Calculated properties

Crystal  System  Theory  Remark  Result
gas-phase reaction NbF5 + H2O → NbF4(OH) + HF  -  PBE0-D3(BJ)  not checked against measurements; the saddle lies below the separated products; the barrier from the reactants' complex may be much higher  activation enthalpy at 298 K (one step, from separated reactants) 9.1 kJ/mol; activation entropy at 298 K and 1 bar (one step, from separated reactants) -143 J/(mol K)
ZrCl₄ + Si₂H₆ → ZrHCl₃ + SiH₃SiH₂Cl (gas-phase ligand exchange)  -  r²SCAN-D4//ωB97X-D3(BJ)  not checked against measurements; the saddle lies below the separated products  activation enthalpy at 298 K (from separated reactants, singlet path) 110.7 kJ/mol
gas-phase abstraction Ir(MeCp)(cod) + OH → Ir(cyclo[C(CH2)CHCHCHCH])(cod) + H2O  cod: 1,5-cyclooctadiene  PBE0-D3(BJ)//ωB97X-D3(BJ)  the same calculation in ωB97M-V missed its lab check on activation energies  activation enthalpy at 298 K (from separated reactants, doublet path) -31.2 kJ/mol
the gas-phase reaction ZnMe(NEt2) → ZnMe(NHEt) + C2H4  -  PBE0-D3(BJ)  not checked against measurements  activation enthalpy at 298 K (one step) 258.3 kJ/mol; activation entropy at 298 K and 1 bar (one step) 8 J/(mol K)
TiF₄ + Si₂Cl₆ → Ti(SiCl₃)F₃ + SiCl₃F (silylation, gas phase)  -  PBE0-D3(BJ)//ωB97X-D3(BJ)  not checked against measurements; a far lower saddle may exist  activation enthalpy at 298 K (from separated reactants, singlet path) 191.8 kJ/mol
gas-phase addition reaction of WO₂Cl₂ with SiH₄ giving WH(O)(SiH₃O)Cl₂  -  CCSD(T)//ωB97X-D3(BJ)  not checked against measurements; its basis overbinds saddles with such heavy atoms, so the barrier is probably too low  activation enthalpy at 298 K (from separated reactants, singlet path) 68.1 kJ/mol
the gas-phase reaction CH2CHOH → CH2CO + H2  -  ωB97M(2)//PBE0-D3(BJ)  the same calculation in ωB97M-V missed its lab check on main-group barriers  activation enthalpy at 298 K (one step) 353.9 kJ/mol
the gas-phase reaction Si(NMe2)3(OiPr) → SiH(NMe2)3 + Me2CO  -  CCSD(T)//PBE0-D3(BJ)  not checked against measurements  activation enthalpy at 298 K (one step) 292.2 kJ/mol